Computed values

BLYP predicts that rock-salt scandium(III) nitride has a formation enthalpy of -2.0 eV per atom. In experiments on ScN (Fm-3m), the formation enthalpy is -285 kJ/mol (298 K).

PBE predicts that V2NbCN2 (Pm) has a formation enthalpy of -0.7 eV per atom.

PET-MAD-S 1.6 (machine-learned potential) predicts that BiTaSe4 (I41/amd, no. 141) has a formation enthalpy of -0.5 eV per atom.

LDA predicts that ordered Mg0.5Zn0.5Te (P3m1, no. 156) has a formation enthalpy of -0.6 eV per atom.

r2SCAN predicts that Ag3In3SnSb (Pmm2) (remark: doubtful: it includes the strain energy of another functional's geometry) has a formation enthalpy of 0.1 eV per atom.

LDA predicts that NbWSi4 (F222, no. 22) (remark: doubtful: it includes the strain energy of another functional's geometry) has a formation enthalpy of -0.4 eV per atom.

PBEsol gives Mn2Co3Pt (Cmmm, no. 65) a formation enthalpy of 0.1 eV per atom.

PBE predicts that ordered In0.5Ga1.5O3 (Cm, no. 8) has a formation enthalpy of -1.7 eV per atom.

revPBE predicts that Rb2BiPb3 (R-3m, no. 166) has a formation enthalpy of -0.3 eV per atom.

optB86b-vdW gives Mo3ReS5Se3 (Pm) (remark: doubtful: it includes the strain energy of another functional's geometry) a formation enthalpy of -0.8 eV per atom.

PBE gives DyVCr11 (Imm2, no. 44) a formation enthalpy of 0.2 eV per atom.

SevenNet-0 (machine-learned potential) predicts that Cd2SnSe3 (P-3m1, no. 164) has a formation enthalpy of -0.5 eV per atom.